{"compound": "(11-20) AlRu₄Ta₂Ti surface", "space_group": "R-3m", "system": "6.5 Å thick film", "method": "DFT (r2SCAN)", "work function [eV]": 4.70}
{"compound": "(101) Au₃TiMg₂ surface", "space_group": "P4/mmm", "system": "6.0 Å thick film", "method": "r2SCAN+D3(BJ)-ATM", "net magnetic moment [μB per atom]": 0.20}
{"compound": "SnGe₂SiS₈", "space_group": "P2", "method": "DFT-PBEsol", "remark": "doubtful", "hole mass (harmonic mean over directions) [m_e]": 1.315}
{"compound": "HfSnPt2Se8", "space_group": "P-1", "system": "Ta substituting for Sn, 1 in 4", "method": "r2SCAN+rVV10", "lattice constant a [Å]": 3.754, "lattice constant b [Å]": 6.508, "lattice constant c [Å]": 12.09, "mean distance from the doped site to its 6 nearest neighbours [Å]": 2.586, "change in volume per atom [%]": -0.178}
{"compound": "(001) NdSF surface", "space_group": "P4/nmm", "system": "6.8 Å thick film", "method": "MS0", "net magnetic moment [μB per atom]": 1.00}
{"compound": "Cu₂Ag", "space_group": "Fd-3m", "system": "neutral V_Cu defect, cell size N_atoms = 24", "method": "WC", "density of states within about 0.4 eV of the Fermi level [states/eV per atom]": 0.318}
{"compound": "CoTe", "space_group": "P4/nmm", "system": "two-dimensional structure, 3L", "method": "PBEsol+DMFT", "largest lasting moment of a d shell in the paramagnet [μB]": 0.245, "largest instantaneous moment of a d shell [μB]": 1.456, "mass enhancement of the quasiparticles": 1.397}
{"compound": "AlGa₅Sb₆", "space_group": "Pm", "system": "Te_Sb defect (site 5 of 6), substitution level 1/12", "method": "PET-MAD-S 1.6 (machine-learned potential)", "substitution energy [eV]": -0.04}
{"compound": "ScZr3Cu4", "space_group": "P4/mmm", "system": "(110) surface, 11.3 Å film", "method": "DFT (r2SCAN)", "calculated band gap [eV]": 0.00}
{"compound": "Cs2SeTeS", "space_group": "Cc", "method": "HSEsol", "calculated band gap [eV]": 1.56}
{"compound": "GaAlAsSb", "space_group": "P3m1", "system": "neutral Al-on-As antisite, 36-atom cell", "method": "DFT (r2SCAN)", "remark": "doubtful: the moment doesn't fit the electron count, so bands are partly filled on this k-mesh", "net spin moment of the cell [μB]": 1.249, "largest spin moment on one atom [μB]": 0.080}
{"compound": "YPt5As", "space_group": "P4/mmm", "system": "Si substituting for As, 1 in 4", "method": "DFT (r2SCAN)", "density of states within about 0.4 eV of the Fermi level [states/eV per atom]": 0.219}